First-principles data

RuSbPo in P21/c, no. 14 / r²SCAN / volume per atom: 23.6 Å³ per atom
CaScS2F in P4/nmm / r²SCAN / volume per atom: 18.5 Å³ per atom
BaNiRuGe2 in I-4m2 / r²SCAN / volume per atom: 20.8 Å³ per atom
Zn3Pd2La in P6/mmm, no. 191 / r²SCAN / volume per atom: 18.1 Å³ per atom
Ni5Zr in Cmmm, no. 65 / r²SCAN / volume per atom: 12.1 Å³ per atom
Mg2KRb3H8 in P-3m1, no. 164 / r²SCAN / volume per atom: 20.3 Å³ per atom
In3TmSm2Se6 in C2/m, no. 12 / r²SCAN+rVV10 / volume per atom: 28.4 Å³ per atom
Ni2Mn3VP6O24 in P1, no. 1 / r²SCAN+U / volume per atom: 11.7 Å³ per atom
PuSr2K2O6 in C2/m, no. 12 / r²SCAN+U / volume per atom: 18.9 Å³ per atom
CoBaO2Cl in Cmcm, no. 63 / r²SCAN+U / volume per atom: 20.7 Å³ per atom
La6GeS5 in C2/m / r²SCAN+rVV10 / volume per atom: 26.2 Å³ per atom
In2BaCs2Br6 in C2/m, no. 12 / r²SCAN+rVV10 / volume per atom: 43.5 Å³ per atom
In4AuRhSr2 in Amm2, no. 38 / r²SCAN / volume per atom: 25.0 Å³ per atom
Co5LaSr4O15 in C2, no. 5 / r²SCAN+U / volume per atom: 11.4 Å³ per atom
K4HCl2F in P2/m, no. 10 / r²SCAN+rVV10 / volume per atom: 24.9 Å³ per atom
AlGaPdRu in Pmmm, no. 47 / r²SCAN / volume per atom: 13.7 Å³ per atom